## bare Rh(111), N atom (in H3N2; bonded to 2 H and N, and to Rh of the surface) of the adsorbed product of the step N2H4 → NHNH2* + H* (N2H4 dissociates at a bond to H), coverage 1.01 per nm²
r²SCAN ΔSCF on r²SCAN+rVV10 geometries results
remark: not checked against measurements; the product may have lower forms
core-level N 1s binding-energy shift (relative to N bonded to 2 H and N in gaseous N2H4, after adding the adsorbate-free surface's work function): -0.30 eV
initial-state part of the N 1s shift (relative to N bonded to 2 H and N in gaseous N2H4, after adding the adsorbate-free surface's work function): 3.45 eV
final-state (screening) part of the N 1s shift (relative to N bonded to 2 H and N in gaseous N2H4, after adding the adsorbate-free surface's work function): -3.75 eV

## Au (Fm-3m), jump of one solute Co atom into a neighboring Au vacancy, 2.92 Å jump with fractional vector 0, 0.5, 0.5
RPBE results
remark: not checked against measurements
energy barrier: 0.52 eV

## polar orthorhombic (Pca21) ZrO2 with Ge on 6.25% of the cation sites, (001) film at +1% biaxial strain, one quasi-random Zr30Ge2O64 cell, single domain, axis 1 the long one and 3 along the polarization as counted from fluorite
GGA-PBEsol results
remark: not checked against measurements
piezoelectric constant e33: -1.97 C/m²
piezoelectric constant e31: -2.51 C/m²
piezoelectric constant e32: -2.02 C/m²
piezoelectric constant e15: -0.47 C/m²
piezoelectric constant e24: 0.90 C/m²

## hydroxylated α-Al2O3(0001), with 15.3 bridging OH per nm², gain peak (mostly the O-H stretch of hydrogen-bonded OH bonded to two Al and Hf; the lower in wavenumber of 2 such) in the infrared difference spectrum (after less before, reacting groups only, field normal to the surface, 20 cm-1 line width) of the step O-H* + HfCl4 → O-HfCl3* + HCl, 1.4 nm² cell
r²SCAN+rVV10 results
remark: such values missed their lab check in r2SCAN+rVV10; the product may have lower forms
harmonic wavenumber: 3372 cm-1

## gas-phase reaction ZrCp(NMe2)3 + NH3 → ZrCp(NH2)(NMe2)2 + HNMe2
ωB97M(2)//PBE0-D3(BJ) results
remark: not checked against measurements
reaction enthalpy at 298 K: 3.2 kJ/mol

## hcp Ru(0001) under a thin melt-quenched TaN layer, layer of 43 atoms per nm², mean of 2 samples, 101 Å² surface cell
r²SCAN + Boltzmann transport results
remark: this method missed its lab check; a learned potential made the layer
diffuseness 1 - p of electron scattering (share of drift momentum lost, 0 if specular): 0.756
added resistivity times thickness per surface of a thick film: 5.40 μΩ cm nm

## amorphous In-Ga-O with In:Ga = 1:1, O atom (bonded to 1 In and 2 Ga; 2.90 Å from the defect) at interstitial H (charge +1; as a hydroxyl; nearest metals Ga at 2.4 Å, Ga at 2.5 Å, In at 2.5 Å, In at 2.6 Å and Ga at 3.1 Å)
r²SCAN results
remark: such values missed their lab check; a learned potential made the glass
quadrupole coupling C_Q of ¹⁷O: 5.12 MHz
field-gradient asymmetry η: 0.86

## NH₂/NH-terminated amorphous Si₃N₄ (4.3 NH₂/nm², 4.3 NH/nm²), (1-ethyl-1,4-cyclohexadiene)(ethylbenzene)ruthenium adsorbed on a full inhibitor layer of acetylacetone (enol) (bound by Hacac + NH2* → C5H7O2* + NH3; 3.4 per nm²), less one molecule per cell,, 1.16 nm² supercell, gas pressure 10 Pa
transition-state theory on rev-vdW-DF2//r²SCAN+rVV10 results
remark: not checked against measurements; one patch of a glass that a learned potential made; the slab has a lower form; with estimated vibrations
log10 of the equilibrium fractional coverage by the intact molecule, ignoring reactions (250 °C): -9.1

## the reaction Al(Me-amd)(C2H5)* → Al(C2H5)* + Me-amd* on Al-terminated RuAl(100), Me-amd: N,N'-dimethylacetamidinate
optB88-vdW//rev-vdW-DF2 results
remark: the same calculation in rev-vdW-DF2 missed its lab check
activation barrier from the adsorbed reactant: 0.76 eV

## bare Mo(110), C atom (bonded to 2 H and 2 C) of intact adsorbed (2,4-dimethylpentadienyl)(ethylcyclopentadienyl)ruthenium, coverage 0.89 per nm²
RPBE ΔSCF on r²SCAN+rVV10 geometries results
remark: not checked against measurements; partly dissociated, with a bond stretched by over 18%; the hole is probably overscreened in this small cell; a charge-transfer final state, so the main line may lie higher
core-level C 1s binding-energy shift (relative to C bonded to 2 H and 2 C in gaseous Ru(EtCp)(dmpd), after adding the adsorbate-free surface's work function): -0.23 eV

## the gas-phase ion-pair formation e⁻ + SiCl3(OH) → SiCl3⁺ + OH⁻ + e⁻
B2GP-PLYP-D3(BJ)//ωB97X-D3(BJ) results
remark: not checked against measurements
thermochemical threshold energy at 0 K: 11.56 eV

## Ru(PhEt)(chd) adsorbed on Ru(0001) precovered with 1.3 PhEt per nm², 1.59 nm² cell, PhEt: ethylbenzene, chd: 1,3-cyclohexadiene
r²SCAN+rVV10//rev-vdW-DF2 results
remark: the same calculation in rev-vdW-DF2 missed its lab check on clean surfaces
adsorption energy (negative if bound): -1.61 eV
change in adsorption energy from the clean surface (positive if weaker): 0.78 eV